compound, case, theory, remark, quadrupole coupling eQVzz/h of ²⁷Al [MHz]
θ-Al2O3, "vacant aluminum site, charge -2, spin 1/2, on the Al site with 4 O at a mean 1.77 Å, about Cs symmetry, nucleus: Al with 4 O at 1.75 to 1.77 Å, 4.31 Å from the atom with the most spin, mean of 2 alike", DD-PBE0 on HSE06 geometries, "the sign means little, as η is near 1", 5.54